Nb3WC4 (Fmm2); BEEF-vdW (remark: doubtful: it includes the strain energy of another functional's geometry); E_mix (ref. WC and NbC, both P-6m2): 8.253 meV/atom